When Ti on Hf's site next to interstitial H in HfO2 (Pca21) (charge -3, spin 1, about C1 symmetry, nucleus: H with 2 Hf at 1.96 to 1.97 Å and 2 O at 2.15 to 2.17 Å, part of the defect, 2.62 Å from the atom with the most spin) is calculated with HSE06 (remark: the electron may be partly the host's own), the eigenvalue of A(¹H) closest to zero is -5.37 MHz, the intermediate-magnitude principal value of the ¹H hyperfine tensor is -5.68 MHz and the ¹H A-tensor principal component of greatest magnitude is 7.38 MHz.
We ran HSE06 on the H–Hf complex (H(i)–Hf(Al)) in α-Al2O3 (charge -1, spin 1/2, about C1 symmetry, nucleus: H with 1 Al at 1.69 Å and 1 Hf at 1.76 Å, part of the defect, 1.76 Å from the atom with the most spin) and found that its eigenvalue of A(¹H) closest to zero is -7.36 MHz, its intermediate-magnitude principal value of the ¹H hyperfine tensor is -22.8 MHz and its ¹H A-tensor principal component of greatest magnitude is -33.4 MHz.